1. ordered Sn0.5Ge0.2Si0.3 (space group Imm2), under biaxial strain of -0.8% in the (100) plane: GFN1-xTB (tight binding) strain energy E_s 0.832 meV/atom, average of the two in-plane principal stresses (tension taken as positive) -0.446 GPa
2. indium bismuth selenide (In2Bi2Se5) (space group P-3m1), -4.5% biaxial strain in (0001), no Poisson relaxation: BEEF-vdW strain energy E_s 32.07 meV/atom, average of the two in-plane principal stresses (tension taken as positive) -4.412 GPa
3. B3As2Sb (space group I-4m2), under biaxial strain of +1% in the (001) plane: WC strain energy E_s 2.338 meV/atom, average of the two in-plane principal stresses (tension taken as positive) 2.604 GPa
4. CdMg3S2Te2 (space group Pm), under biaxial strain of -1.5% in the (001) plane: PET-MAD-S 1.6 (machine-learned potential) strain energy E_s 3.204 meV/atom, average of the two in-plane principal stresses (tension taken as positive) -1.253 GPa
5. cesium magnesium hydride (Cs2MgH4) (space group I4/mmm), ε_[100] = -1.6%, uniaxial: SevenNet-l3i5+D3(BJ) (machine-learned potential) strain energy E_s 0.596 meV/atom, longitudinal stress in uniaxial tension (+) or compression (−) -0.618 GPa
6. ordered Hf0.5Zr0.5O2 (space group Pc), under biaxial strain of +1% in the (001) plane: PET-OMat-S+D3(BJ) (machine-learned potential) strain energy E_s 3.001 meV/atom, average of the two in-plane principal stresses (tension taken as positive) 4.277 GPa
7. indium aluminum nitride (InAl2N3) (space group P3m1), under uniaxial strain of +2% in the [0001] direction, other dimensions fixed: r²SCAN-L strain energy E_s 5.431 meV/atom, longitudinal stress in uniaxial tension (+) or compression (−) 7.544 GPa
8. Rb2Ca2SbBi (space group P4mm), ε_[100] = -3%, uniaxial: LDA strain energy E_s 3.794 meV/atom, longitudinal stress in uniaxial tension (+) or compression (−) -1.008 GPa
9. rubidium lithium cadmium oxide (RbLiCdO2) (space group C2/m), under biaxial strain of +2% in the (001) plane: PBEsol strain energy E_s 4.034 meV/atom, average of the two in-plane principal stresses (tension taken as positive) 1.978 GPa
10. strontium silver antimonide (SrAg4Sb2) (space group R-3m), under uniaxial strain of +3% in the [11-20] direction, other dimensions fixed: PET-OMat-S (machine-learned potential) strain energy E_s 5.995 meV/atom, longitudinal stress in uniaxial tension (+) or compression (−) 2.595 GPa
11. ScAlN2 (space group R3m), -3% biaxial strain in the (11-20) plane: r2SCAN strain energy E_s 23.86 meV/atom, average of the two in-plane principal stresses (tension taken as positive) -9.861 GPa
12. Na2GeN2 (space group I4/mmm), under biaxial strain of +1.5% in the (100) plane: CHGNet 0.3.0 (machine-learned potential) strain energy E_s 1.739 meV/atom, average of the two in-plane principal stresses (tension taken as positive) 1.163 GPa
13. Cd3ZnO4 (space group P-43m), +0.5% biaxial strain in the (110) plane: WC strain energy E_s 0.295 meV/atom, average of the two in-plane principal stresses (tension taken as positive) 0.636 GPa
14. ordered Al1.5Ga0.5O3 (space group Pc), ε_[010] = +1%, uniaxial: PET-OMat-S (machine-learned potential) strain energy E_s 0.936 meV/atom, longitudinal stress in uniaxial tension (+) or compression (−) 3.341 GPa
15. tricalcium tungstate (space group C2/m), ε_[100] = -1.5%, uniaxial: r2SCAN strain energy E_s 1.859 meV/atom, longitudinal stress in uniaxial tension (+) or compression (−) -3.046 GPa
16. Na2LaScSeS3 (space group Pm), under biaxial strain of +2% in the (010) plane: WC strain energy E_s 5.188 meV/atom, average of the two in-plane principal stresses (tension taken as positive) 1.723 GPa
17. β-cristobalite silicon(IV) oxide (space group I-42d), sheared by +2.4% between the [110] and [001] axes: non-SCC DFTB (tight binding) strain energy E_s 0.643 meV/atom, shear component of the stress tensor 0.618 GPa
18. chalcopyrite cadmium silicon diarsenide (space group I-42d), under biaxial strain of -1% in the (100) plane: PBEsol strain energy E_s 1.407 meV/atom, average of the two in-plane principal stresses (tension taken as positive) -0.962 GPa
19. Ta-Ru-Co compound TaRuCo (space group P63/mmc), ε_[0001] = +1.5%, uniaxial: MACE-MPA-0 (machine-learned potential) strain energy E_s 3.407 meV/atom, longitudinal stress in uniaxial tension (+) or compression (−) 5.090 GPa
20. copper, under biaxial strain of +1% in the (110) plane: GFN1-xTB (tight binding) strain energy E_s 0.577 meV/atom, average of the two in-plane principal stresses (tension taken as positive) 0.764 GPa
21. zinc-blende InSb (space group F-43m), +3.6% uniaxial strain along [110]: GAM strain energy E_s 6.729 meV/atom, longitudinal stress in uniaxial tension (+) or compression (−) 1.582 GPa
22. AlBP2 (space group R3m), ε_[0001] = +2%, uniaxial: LDA strain energy E_s 4.970 meV/atom, longitudinal stress in uniaxial tension (+) or compression (−) 5.190 GPa
23. zinc-blende ZnS (space group F-43m), +4.5% shear strain between [110] and [001]: r²SCAN+D3(BJ)-ATM strain energy E_s 6.166 meV/atom, shear component of the stress tensor 2.269 GPa
24. ditantalum pentoxide (space group Pmmn), under biaxial strain of -1% in the (001) plane: PET-OMat-S (machine-learned potential) strain energy E_s 4.235 meV/atom, average of the two in-plane principal stresses (tension taken as positive) -4.809 GPa